First-principles data

crystal & space group & case & theory & remark & result \\
\hline
epsilon-FeSi-type NiSi & - & Sn on the Si site ($\mathrm{Sn_{Si}}$), 6.25% Sn doping & DFT (PBEsol) & - & density of states within about 0.4 eV of the Fermi level 0.373 states/eV per atom \\
B2 VRu & - & Sb on the Ru site ($\mathrm{Sb_{Ru}}$), site fraction 1/16 & hybrid DFT (HSE06) & - & density of states within about 0.4 eV of the Fermi level 0.698 states/eV per atom \\
CaTi$_2$O$_4$ & Cmcm, no. 63 & Ni on the Ti site ($\mathrm{Ni_{Ti}}$), site fraction 1/12 & DFT (r2SCAN) & - & substitution energy 3.29 eV \\
ZrSeTe & P6$_3$mc, no. 186 & - & DFT-LDA & - & calculated band gap 0.00 eV \\
Mg$_2$Cd$_2$STe$_3$ & Pm, no. 6 & As on the S site ($\mathrm{As_{S}}$), site fraction 1/4 & DFT (r2SCAN) & - & calculated widest gap near the Fermi level 1.603 eV; calculated gap between filled and empty levels 0.000 eV \\
IrCo$_4$Ni$_3$ & P3m1, no. 156 & - & PBEsol+DMFT & - & largest lasting moment of a d shell in the paramagnet 0.872 μB; largest instantaneous moment of a d shell 1.647 μB; mass enhancement of the quasiparticles 2.115 \\
CrCo$_4$ & I4/m, no. 87 & (110) slab, d$_{slab}$ = 3.9 Å & DFT (r2SCAN) & doubtful & work function 4.66 eV \\
antiperovskite Co$_3$CuN & - & neutral Cu vacancy ($\mathrm{V_{Cu}}$), 35-atom simulation cell & hybrid DFT (HSE06) & - & net spin moment of the cell 38.76 μB; largest spin moment on one atom 1.913 μB \\